Calculated properties

Compound  Space group  Theory  Remark  Magnetization M [μ_B/atom]
HgTeO4  No. 13  HSE06  -  0.00
ScTiO  P4/nmm  r2SCAN  -  0.00
Ge3As2P  No. 12  HSE06  -  0.00
BaPdZn3  No. 74  r2SCAN  -  0.00
Tm5Al2O2  No. 74  r2SCAN  4f moments left out  0.00
NaSrSnNbO6  F-43m  HSEsol  -  0.00
NaBa2O  No. 67  r2SCAN+rVV10  -  0.00
TeSeBr  No. 2  r2SCAN+rVV10  -  0.00
Cr3Rh7  No. 38  r2SCAN  the magnetic order is undecided  0.13
Ba2SeO5  No. 62  HSE06+D3  -  0.00
YRe2SiC  No. 62  r2SCAN  -  0.00
Ti3CN2  No. 164  r2SCAN  -  0.00